Task: estimate the r2SCAN meta-GGA result for tetragonal SiGe5N8 (I-4).
Answer: calculated minimum direct band gap 2.496 eV